| Formula | Space group | System | Functional | Remark | Result |
|---|---|---|---|---|---|
| CaF2 | Fm-3m | fluorite-type structure, in shear on (001) along [110], other stresses relaxed | r2SCAN meta-GGA | past the first instability in r2SCAN | shortest Ca–F bond length at peak stress among bonds present in the unstrained crystal 2.22 Å; largest separation of initially neighbouring calcium and fluorine atoms at the highest stress reached 2.69 Å; smallest fluorine–fluorine separation at maximum stress between atoms that were neighbours at zero strain 2.66 Å; maximum F-F distance at maximum stress among pairs that are neighbors at zero strain 2.99 Å |
| Mo(CH₂CHCHCH₂)₂* dissociation to Mo(CH₂CHCHCH₂)(CH₂CHCCH₂)* + H* at the (110) surface of molybdenum | - | - | r2SCAN+rVV10//rev-vdW-DF2 | this method puts whole depositions too far uphill | ΔE of reaction with adsorbates at infinite separation -0.41 eV |
| gas-phase dissociation RuCpEt(CO)⁻ (rearranged) → RuCp(CO)⁻ + C2H5 | - | - | ωB97M-V//ωB97X-D3(BJ) | not checked against measurements | dissociation energy D_0 2.56 eV |
| arsenic grain-boundary diffusion along the CSL Σ5 (210)[001] symmetric tilt boundary in face-centred cubic copper | - | - | GGA-PBEsol | the same calculation in r2SCAN missed its lab check; may depend on the cell's width | diffusion activation energy along [12̄0], including any defect formation 1.10 eV; minimum activation energy over directions, referenced to bulk diffusion -0.84 eV; activation enthalpy of s·δ·Dgb relative to volume diffusion, lowest-energy direction -1.48 eV |
| SiH4 adsorbed on Si-terminated tetragonal MoSi2(112) precovered with 12.1 O per nm² | - | 1.24 nm² cell | RPBE//rev-vdW-DF2 | the same calculation in rev-vdW-DF2 missed its lab check on clean surfaces; the surface itself rearranges; the layer has a lower arrangement that the search missed; may include a further rebuilding of the surface | adsorption energy E_ads (negative = bound) 0.02 eV |
| amorphous In-Ga-Zn oxide (In:Ga:Zn = 5:1:3) | - | In atom (bonded to 6 O; 3.64 Å from the defect) at an O vacancy holding one H (charge +1; as H on metal; the missing O was bonded to 3 In and 1 Zn; nearest metals Zn at 1.6 Å, In at 2.1 Å, In at 2.6 Å, Zn at 3.0 Å and In at 3.0 Å) | r2SCAN meta-GGA | not checked against measurements; a learned potential made the glass; without the cell's charged background, about 0.2 eV higher per unit of positive charge; with the core hole its sign may differ | ΔEB(In 1s, initial state) with respect to the pristine-film In average 0.09 eV; change in the atom's initial-state In 1s binding energy on introducing the defect -0.02 eV |
| α-quartz silica | - | selenium replacing oxygen | DD-RSH-CAM | - | nearest-neighbour Se–Si distance, charge state -2 2.17 Å; Se displacement from the ideal lattice site, charge state -2 0.75 Å |
| Sn-for-Hf substitution in a freestanding 1T-phase HfS₂ monolayer | - | - | r2SCAN+rVV10 | the carrier is lower when delocalised; such values missed their lab check | (2+/0) CTL above the VBM -0.72 eV; (2+/0) CTL below the CBM 2.35 eV; absolute (+2/0) transition level (vacuum level = 0) -7.43 eV |
| CHCHCCHCHCHC adsorbed on Pt(111) | - | - | rev-vdW-DF2 | this method missed its lab check | energy of formation from CH₄(g) and H₂(g) 6.77 eV |
| CH₃C(C)N* dissociation to CH₃CC* + N* at the (0001) surface of cobalt | - | - | harmonic transition-state theory on r2SCAN+rVV10//rev-vdW-DF2 | the same calculation in rev-vdW-DF2 missed its lab check on barriers | log10(kf/s⁻¹) at 200 °C 2.4; log10(kf/s⁻¹) at 300 °C 4.3; log10(kf/s⁻¹) at 400 °C 5.7; log10 kb (s⁻¹ per site, unit coverages) at 300 °C 3.0 |
| polar orthorhombic (Pca21) HfO₂ with Al on 6.25% of the cation sites and compensating vacancies on 1.56% of the O sites | - | (111) layer biaxially strained by 0%, one Hf₃₀Al₂O₆₃ quasirandom cell, no configurational averaging | r2SCAN+rVV10 | - | average QTAIM atomic charge of Al 2.59 e; average QTAIM atomic charge of Hf 2.73 e; average QTAIM atomic charge of O -1.38 e |
| wurtzite cadmium selenide | - | boron replacing cadmium | r2SCAN+rVV10 with HSE06 band edges | this method missed its lab check | highest thermodynamically stable charge state 1 e; lowest stable charge state 0.00 e |